Within GGA-PBEsol, randomly distributed Pd_Rh substitutional defects in metallic rhodium [Fm3̄m] (5.8 defects per 100 lattice sites) is found to have a root-mean-square displacement of the atoms from their lattice sites of 0.02 Å and a largest principal strain against the perfect crystal at equal volume (in any cell, uncertain by up to 2 points) of 0.1 %.

Randomly placed Cu atoms on Si sites in NiSi2 [Fm-3m] (5.8 per 100 lattice sites, or 9% of the Si sites) was studied in GGA-PBEsol, where its root-mean-square displacement of the atoms from their lattice sites equals 0.08 Å and its largest principal strain against the perfect crystal at equal volume (in any cell, uncertain by up to 2 points) equals 0.5 %.